Simulation summary

Crystal; Space group; System; Theory; Result
InTi2C; R3m; -; rMS-RPBEl; "electronic DOS in a window of about ±0.2 eV centered on the Fermi energy 0.309 states/eV per atom; Fermi velocity averaged over the Fermi surface 4.499 10⁵ m/s"
Nb-Ni-Cu compound NbNi₂Cu; No. 123; at the lattice parameters of NbIr₂Cu; TPSS; "electronic DOS in a window of about ±0.2 eV centered on the Fermi energy 1.502 states/eV per atom; Fermi velocity averaged over the Fermi surface 1.656 10⁵ m/s; degree of spin polarisation around EF 50.17 %; maximum local spin moment 0.501 μB"
zirconium niobium vanadium nitride Zr₂NbVN₄; No. 25; -; WC; electronic DOS in a window of about ±0.2 eV centered on the Fermi energy 0.564 states/eV per atom
AuSn; I4/mmm; -; LAK; electronic DOS in a window of about ±0.2 eV centered on the Fermi energy 0.420 states/eV per atom
Sc-Ti compound ScTi₅; No. 189; -; HSE06 hybrid DFT; electronic DOS in a window of about ±0.2 eV centered on the Fermi energy 0.565 states/eV per atom
La2Ge2Se; R-3m; at 4 GPa; r2SCAN meta-GGA; electronic DOS in a window of about ±0.2 eV centered on the Fermi energy 0.331 states/eV per atom
Hf-Cu-Au compound HfCu₄Au; No. 216; -; DFT (PBEsol); "electronic DOS in a window of about ±0.2 eV centered on the Fermi energy 0.526 states/eV per atom; Voigt–Reuss–Hill shear modulus 78.64 GPa; Hill-averaged Young's modulus 205.6 GPa; stiffness matrix element C11 271.4 GPa; stiffness matrix element C12 130.8 GPa; stiffness matrix element C44 84.77 GPa"
Y-Au-Cu compound Y₂AuCu; No. 123; -; DFT (PBEsol); "electronic DOS in a window of about ±0.2 eV centered on the Fermi energy 0.589 states/eV per atom; Fermi velocity averaged over the Fermi surface 5.410 10⁵ m/s; Voigt–Reuss–Hill shear modulus 35.81 GPa; Hill-averaged Young's modulus 94.63 GPa; stiffness matrix element C11 137.3 GPa; stiffness matrix element C12 58.71 GPa"
Ni-Ag-In compound Ni₄AgIn; No. 65; -; HSE06 hybrid DFT; "electronic DOS in a window of about ±0.2 eV centered on the Fermi energy 0.518 states/eV per atom; Voigt–Reuss–Hill shear modulus 49.26 GPa; Hill-averaged Young's modulus 133.6 GPa; Hill-averaged Poisson ratio 0.356; polycrystalline longitudinal sound velocity 4.765 km/s; polycrystalline transverse sound velocity 2.254 km/s"
strontium titanium nitride SrTi₂N₃; No. 71; -; r2SCAN+SOC; electronic DOS in a window of about ±0.2 eV centered on the Fermi energy 0.351 states/eV per atom
HfAu4; I4/m; -; DFT-LDA; electronic DOS in a window of about ±0.2 eV centered on the Fermi energy 0.266 states/eV per atom
nickel cobalt silicide NiCoSi₂; No. 4; at the lattice parameters of IrCoSi₂; DFT (PBEsol); electronic DOS in a window of about ±0.2 eV centered on the Fermi energy 0.468 states/eV per atom
zirconium germanide Zr₃Ge; No. 221; at the lattice parameters of Ti₃Ge; mBEEF; "electronic DOS in a window of about ±0.2 eV centered on the Fermi energy 0.921 states/eV per atom; Fermi velocity averaged over the Fermi surface 4.595 10⁵ m/s"
Ca-Zn-Al-In compound Ca₃ZnAl₃In₂; No. 189; -; r2SCAN meta-GGA; electronic DOS in a window of about ±0.2 eV centered on the Fermi energy 0.363 states/eV per atom
Ir-Al compound Ir₃Al₅; No. 10; at the lattice parameters of Ag₃Al₅; r2SCAN meta-GGA; electronic DOS in a window of about ±0.2 eV centered on the Fermi energy 0.411 states/eV per atom
Pd-In compound PdIn₂; No. 166; at the lattice parameters of AgIn₂; r2SCAN meta-GGA; "electronic DOS in a window of about ±0.2 eV centered on the Fermi energy 0.403 states/eV per atom; Fermi velocity averaged over the Fermi surface 9.030 10⁵ m/s"